r²SCAN run on Ca2RhZrO6 (P21/c), at 300 K finished: κL along a = 5.9 W/m-K, κL,b = 6.0 W/m-K, lattice thermal conductivity along the c axis = 6.2 W/m-K